DFT results

α-quartz SiO2 (P3221), interstitial Si, net spin 0 μB at charge +4 and 1 μB at charge +3, in a metastable form at charge +3; hybrid DFT (HSE06) (remark: one charge is never the lowest (negative U); an unsure charge correction; one vibration describes it poorly; such values missed their lab check); dimensionless Huang–Rhys coupling constant S for the defect relaxing in charge state +4 from its charge +3 geometry 84; ħΩ (charge +4, +4/+3 configuration coordinate) 39 meV; ħΩ (charge +3, +4/+3 configuration coordinate) 22 meV
zincblende SiGe (F-43m, cubic), complex formed by a vacancy on the Ge sublattice and a substitutional Sb impurity at the Si site, ordered alloy, total magnetic moment 1 μB for q = 0 and 0 μB for q = -1; hybrid DFT (HSE06) (remark: the same atoms are lower as another defect; may be a broken-symmetry spin state; it has rearranged away from the named sites; a lower electronic state was found; one vibration describes it poorly; such values missed their lab check); dimensionless Huang–Rhys coupling constant S for the defect relaxing in charge state 0 from its charge -1 geometry 40; ħΩ (charge 0, 0/-1 configuration coordinate) 9 meV; dimensionless Huang–Rhys coupling constant S for the defect relaxing in charge state -1 from its charge 0 geometry 9.4; ħΩ (charge -1, 0/-1 configuration coordinate) 13 meV; emission FWHM at 0 K for hole capture in charge state -1 0.04 eV
monoclinic HfO2 (P21/c, monoclinic), complex formed by H at an interstitial site and a substitutional Sr impurity at the Hf site, spin magnetic moments of 1 and 0 μB in charge states -2 and -3, respectively; HISS (remark: one charge is never the lowest (negative U); the pair isn't bound at some charges; one vibration describes it poorly; such values missed their lab check); dimensionless Huang–Rhys coupling constant S for the defect relaxing in charge state -2 from its charge -3 geometry 63; ħΩ (charge -2, -2/-3 configuration coordinate) 27 meV; dimensionless Huang–Rhys coupling constant S for the defect relaxing in charge state -3 from its charge -2 geometry 65; ħΩ (charge -3, -2/-3 configuration coordinate) 33 meV; emission linewidth at 0 K for electron capture by the -2 charge state 0.59 eV
Si, complex formed by F at an interstitial site and the vacancy, spin magnetic moments of 0 and 1 μB in charge states +1 and 0, respectively; HISS (remark: one vibration describes it poorly; such values missed their lab check); dimensionless Huang–Rhys coupling constant S for the defect relaxing in charge state +1 from its charge 0 geometry 19; ħΩ (charge +1, +1/0 configuration coordinate) 16 meV; dimensionless Huang–Rhys coupling constant S for the defect relaxing in charge state 0 from its charge +1 geometry 0.59; ħΩ (charge 0, +1/0 configuration coordinate) 12 meV; emission linewidth at 0 K for electron capture by the +1 charge state 0.07 eV; emission FWHM at 0 K for hole capture in charge state 0 0.05 eV
4H-SiC (P63mc, hexagonal), complex formed by H at an interstitial site and a substitutional P impurity at the Si site, quasi-cubic (k) Si site, total magnetic moment 0 μB for q = +2 and 1 μB for q = +1, metastable configuration for q = +1; HISS (remark: one charge is never the lowest (negative U); it has rearranged away from the named sites; the pair isn't bound at some charges; one vibration describes it poorly; such values missed their lab check); dimensionless Huang–Rhys coupling constant S for the defect relaxing in charge state +2 from its charge +1 geometry 16; ħΩ (charge +2, +2/+1 configuration coordinate) 50 meV; ħΩ (charge +1, +2/+1 configuration coordinate) 59 meV; emission FWHM at 0 K for hole capture in charge state +1 0.36 eV
InGaZnO4 (P2/m), P on O's site, with its cations ordered, on the O site with 2 Ga + 2 Zn neighbours at a mean 2.03 Å, net spin 0 μB at charge +1 and 1 μB at charge 0, in a metastable form at charge +1; hybrid DFT (HSE06) (remark: one charge is never the lowest (negative U); one vibration describes it poorly; from an extrapolated curve; such values missed their lab check); dimensionless Huang–Rhys coupling constant S for the defect relaxing in charge state 0 from its charge +1 geometry 120
β-Si3N4 (P63/m), interstitial Si, net spin 0 μB at charge 0 and 1 μB at charge -1; HISS (remark: the spin is unsure; a lower electronic state was found; one vibration describes it poorly; such values missed their lab check); dimensionless Huang–Rhys coupling constant S for the defect relaxing in charge state 0 from its charge -1 geometry 33; ħΩ (charge 0, 0/-1 configuration coordinate) 36 meV; dimensionless Huang–Rhys coupling constant S for the defect relaxing in charge state -1 from its charge 0 geometry 48; ħΩ (charge -1, 0/-1 configuration coordinate) 31 meV; emission FWHM at 0 K for hole capture in charge state -1 0.43 eV